Computed values

| Compound | Space group | Theory | Cell volume per atom [Å³/atom] |
|---|---|---|---|
| PtGaSi | P4/nmm | DFT (PBEsol) | 16.6 |
| gadolinium orthoniobate | I4₁/amd | DFT (PBEsol) | 14.8 |